With RPBE//rev-vdW-DF2, we obtain for SiCl₄ on Si-terminated TaSi₂(101̄2) (remark: the same calculation in rev-vdW-DF2 missed its lab check) a surface binding energy of the adsorbate, Eb (negative if bound) of 0.22 eV and a formation energy (gas-phase references: HCl, SiH₄, H₂) of -2.53 eV.
Calculations on the gas-phase reaction MoOBr3 + H2 → Mo(O)HBr2 + HBr with ωB97M(2)//PBE0-D3(BJ) (remark: not checked against measurements) yield a ΔH^‡ at 298 K for one step, referenced to isolated reactants of 110.1 kJ mol⁻¹.
Calculations on an In atom (bonded to 5 O; 3.46 Å from the defect) at interstitial H (charge -1; as H on metal; nearest metals In at 1.8 Å, In at 2.1 Å, Zn at 2.9 Å, In at 3.4 Å and In at 3.5 Å) in low-density amorphous structure of InGaZnO₄ at 5.53 grams per cubic centimetre with r²SCAN (remark: not checked against measurements; a learned potential made the glass; usually not the lowest form at this charge; without the cell's charged background, about 0.2 eV higher per unit of positive charge; with the core hole its sign may differ) yield an initial-state chemical shift of the In 1s binding energy from its mean in the defect-free film of -0.11 eV and an In 1s BE shift (initial state only, same atom, defective minus pristine) of -0.04 eV.
Calculations on the reaction AlBr2* → AlBr* + Br* on W(110) with rev-vdW-DF2 (remark: the barrier may be far too high, as the path may not begin at the reactant's lowest pose; the path may not begin at the reactant's pose; the saddle is mainly another motion than the bond's breaking) yield a stretched Al-Br bond length in the TS geometry (bond breaking) of 2.51 angstrom, a ν‡ (magnitude of the imaginary frequency, fixed slab) of 29 cm-1, a net charge on the adsorbate at the saddle point (Bader partitioning) of -0.19 e and an E_ZPE(TS) − E_ZPE(IS) of -0.01 eV.
With PBE0-D3(BJ)//ωB97X-D3(BJ), we obtain for the gas-phase dissociation AcOtBu → OtBu + CH3CO (parent molecule: tert-butyl acetate) (remark: not checked against measurements) a dissociation energy at 0 K of 4.08 eV.
Calculations on the reaction MoCp(CO)2(NO)(g) + 11 N2O(g) → Mo(s) + 7 CO2(g) + 5/2 H2(g) + 23/2 N2(g) with ωB97M-V with measured sublimation enthalpies (remark: this method missed its lab check) yield a ΔH_rxn(298 K) of -36.65 eV.
Calculations on Ta at the (213̄1) twin boundary in hcp Ru (substituting for Ru 2.4 Å from the boundary plane, one solute atom per 0.93 nm²) with r²SCAN (remark: this method missed its lab check) yield a segregation energy ΔE_seg from a bulk Ru substitutional site (negative if bound) of -0.33 eV.
With HSE, we obtain for substitutional Ti on the Ga site in β-Ga₂O₃ [C2/m] (in its lowest form at each charge) (remark: not checked against measurements) a (0/1+) donor level above the valence band of 3.51 eV, a pressure derivative of the (+1/0) level position above the valence-band maximum of 15 meV/GPa and a rate of change with pressure of EC − ET for the (+1/0) level of 31 meV/GPa.
Calculations on a F interstitial defect neighboring a vacant Ga site in α-GaN (charge -1, spin 1/2, about C1 symmetry, nucleus: Ga with 4 N at 1.93 to 1.95 Å, 1.93 Å from the atom with the most spin) with r2SCAN on HSE06 geometries (remark: the isotropic part lacks core polarization; in a test radical the isotropic part was over 25% off the all-electron value) yield a Fermi contact term for ⁶⁹Ga of -96.4 MHz and a Ga-69 dipolar hyperfine constant A_dip (A∥ = A_iso + 2A_dip) of 3.14 MHz.
With r2SCAN with half a core hole, we obtain for an O atom (neighbours Ga at 1.88 Å (which has 5 O), Ga at 1.89 Å (4 O), In at 2.17 Å (5 O)) in amorphous In-Ga mixed oxide with a molar In-to-Ga ratio of 1:1 (defect-free, quenched sample 1, 1 eV broadening, energy scale calibrated to ZnO's measured peak) (remark: such values missed their lab check; a learned potential made the glass) a X-ray absorption onset E_onset at the O K edge (0.25 Mb criterion) of 532.13 eV, an E_centroid (O K-edge XAS, 528–548 eV) of 539.22 eV, a position of the 1st of 5 absorption peaks at the O K edge of 535.1 eV, an O K-edge absorption peak energy (2nd of 5 peaks) of 538.2 eV, an O K-edge XANES peak position (peak 3 of 5) of 539.9 eV and an O K-edge XAS peak position (4th of 5 peaks) of 544.2 eV.
Calculations on antisite disorder in Al2Ca [Fd-3m] (long-range order parameter 0.76, where 1 is ordered and 0 random, atoms at rest, averaged over directions) with LDA + Kubo-Greenwood on PBEsol geometries (remark: not checked against measurements) yield a residual resistivity ρ0 of 82.5 micro-ohm cm.
Calculations on tricarbonyl(1,3-cyclohexadiene)ruthenium adsorbed on a full inhibitor layer of acetic acid (bound by AcOH → C2H3O2* + ½ H2; 5.6 per nm²) on clean (100) surface of TiN (1.78 nm² cell, gas at 10 Pa) with transition-state theory on optB88-vdW//r2SCAN+rVV10 (remark: not checked against measurements; its electronic state is in doubt; with estimated vibrations) yield a log10 θ_mol,eq (fractional, non-reactive) at 250 °C of -9.8.
With r²SCAN, we obtain for the C11b MoSi2(110) / 3 atomic planes of Ta-terminated rock-salt TaN(111) / C11b MoSi2(110) junction (listed from the bottom up, matched at 3:7:3 surface cells, strained by up to 3.3%, each crystal's close-packed rows turned from the last one's by 19° then 19°) (remark: this method missed its lab check; an idealized interface) an interfacial work of adhesion, TaN to upper MoSi₂ of 4.85 J/m^2.
With r2SCAN on HSE06 geometries, we obtain for F on C's site next to interstitial O in 4H-SiC [P63mc] (4H polytype, charge 0, spin 1/2, on the quasi-cubic site of C, about Cs symmetry, nucleus: C with 4 Si at 1.87 to 1.89 Å, 4.54 Å from the atom with the most spin, mean of 2 alike) (remark: probably depends on the cell's size; in a test radical the isotropic part was over 25% off the all-electron value) a ¹³C isotropic hyperfine parameter a_iso of 17.0 MHz and an axial component b of the carbon-13 hyperfine tensor (A∥ = a + 2b) of 0.46 MHz.
Calculations on atomic fluorine incorporated interstitially just below the Si-terminated (111) facet of C54 TiSi₂ (axes a < b < c, the most weakly bound atom of an adsorbed layer of 4.4 F atoms/nm² (3 per cell), with the others left on the surface, most stable site 2.15 to 4.3 Å deep) with r2SCAN+rVV10 on rescaled rev-vdW-DF2 geometries (remark: the same calculation in rev-vdW-DF2 missed its lab check on pure metals; the clean surface is partly reconstructed; reference state: metastable, as a structure with another adatom moved lies lower) yield an energy relative to the F adatom of 2.90 eV.
With HISS, we obtain for an O vacancy with added 2 H near the interface of amorphous HfO2 on amorphous InGaZn4O7 (0.9 Å into the amorphous InGaZn4O7 from interface 2) (remark: one site in one model; shallow levels aren't counted; the passivant doesn't stay bonded at the defect; a nearby site is lower; a lower state of another sort isn't counted; includes a wider rearrangement of the stack) a stable charge state q at EF = EV (amorphous InGaZn₄O₇) of 4 e and a most stable charge state when EF lies at the CBM of a-InGaZn₄O₇ of 2 e.
Calculations on MoSi₂ thermal ALD (Mo((CH₃)₃CN)2(N(CH₃)₂)2/purge/SiH₃Cl/purge) on tetragonal MoSi₂(112) with Si termination (doses: 10 Pa for 2 s then 100 Pa for 10 s, with 5 s purges) with a mean-field microkinetic model on r2SCAN+rVV10//rev-vdW-DF2 (worse than guessing on published processes) (remark: this model missed its lab check; growth from the precursor alone may be false; the model has no sink for the precursor's carbon, so any that stays limits growth; saturation is unsure, as dense layers rebuild the surface; no growth of MoSi2, with solid Si3N4 favoured; that may be false, as this functional puts deposition too far uphill; the precursor alone deposits more if its residues can form a compound; not yet steady) yield a net GPC (Mo, 300 °C) of 0.075 atoms/nm² and a net GPC (Si, 300 °C) of 0.15 atoms/nm².
With r2SCAN+rVV10, we obtain for Be-substituted polar orthorhombic ZrO₂ with Be on 3.12% of cation sites and 1.56% of the O sites vacant to compensate it ((001) film at -2% biaxial strain, one quasi-random Zr31BeO63 cell) an effective coordination of Be atoms of 3.0, an average bond length of Be of 1.561 angstrom, an effective coordination of Zr atoms of 6.7, an average bond length of Zr of 2.127 angstrom, an effective coordination of O atoms of 3.3 and an average bond length of O of 2.100 angstrom.
With r2SCAN+rVV10, we obtain for a P4mm BaTiO₃(001) ferroelectric capacitor with SrO-terminated SrRuO₃(001) top and bottom electrodes in short circuit (17 cation planes thick, ending in TiO2, at -1% biaxial strain, cubic perovskite SrRuO3 strained to fit the film, abrupt single-domain model, at the interface that the polarization points away from) (remark: not checked against measurements) a density of atomic contacts across the interface between film-side Ti and electrode-side Sr of 26.0 per nm², a d_min(Ti_film–Sr_electrode) of 3.38 angstrom, an average Ti(film)–Sr(electrode) contact distance of 3.38 angstrom, a density of atomic contacts across the interface between film-side Ba and electrode-side Sr of 6.5 per nm², a d_min(Ba_film–Sr_electrode) of 3.93 angstrom and an average Ba(film)–Sr(electrode) contact distance of 3.93 angstrom.
Calculations on the reaction Al-O + H2 → Al-H + H-O of one molecule with one Al-O bond in vitreous Al₂O₃ (at one 1.83 Å bond picked for a low transition state and for a low product, with the attacked Al bonded to 5 O, and the leaving O to 3 Al at angles of 118° and 148° to the bond) with rev-vdW-DF2 on r2SCAN+rVV10 geometries (remark: the same calculation in r2SCAN+rVV10 missed its lab check on reaction energies; a learned potential made the glass; other bonds change too; the search is unsure in glasses with a metal; includes a lasting rearrangement of the glass) yield a ΔE_rxn (vs. free molecule + empty glass, negative = favourable) of 0.49 eV.
Calculations on the Nb vacancy on Al/Nb-terminated D022 Al3Nb(112) (ideal cut) with GGA-PBEsol (remark: the same calculation in r2SCAN missed its lab check on pure metals' adatoms; a lower path may exist; uses lower magnetic states in which it wasn't relaxed) yield a migration energy Em for motion along [111̄] of 5.44 eV and a Q∥ (E_f + Em) for diffusion parallel to [111̄], stoichiometric crystal at 300 °C of 5.76 eV.
With scalar-relativistic MP2, we obtain for a free pair of neutral yttrium and tungsten atoms (lowest electronic state found, head-on collision, by centre-of-mass energy) (remark: not checked against measurements; lacks spin-orbit coupling, which matters here) a minimum internuclear distance at a collision energy of 100 eV of 1.164 angstrom.
With rev-vdW-DF2, we obtain for SiH₂I₂ on Si-terminated Mo₃Si(110) (remark: some starts fell apart, so it may be short-lived) a shortest Si–Mo bond length between adsorbate and surface of 2.57 angstrom, a shortest bond between an Si atom of the adsorbate and an Si atom of the surface of 2.70 angstrom, a shortest H–Mo bond length between adsorbate and surface of 1.83 angstrom, an iodine–silicon bond length in the adsorbate of 2.54 angstrom and a silicon–hydrogen bond length in the adsorbate of 1.70 angstrom.
With transition-state theory on HSE06-D3(BJ)//r2SCAN+rVV10, we obtain for tricarbonyl(cycloheptatriene)molybdenum adsorbed on a full inhibitor layer of acetic acid (bound by AcOH + OH* → C2H3O2* + H2O; 3.4 per nm²), less one molecule per cell, on amorphous SiO₂ surface with an OH density of 4.1 nm⁻² (1.45 nm² cell) (remark: not checked against measurements; one patch of a glass that a learned potential made; the slab has a lower form; with estimated vibrations) an Arrhenius activation energy of molecular desorption at 250 °C of 0.74 eV, a log10 of the molecular desorption rate constant in s⁻¹ at 150 °C of 9.1, a log10 of the molecular desorption rate constant in s⁻¹ at 250 °C of 10.8 and a log10 of the molecular desorption rate constant in s⁻¹ at 350 °C of 11.9.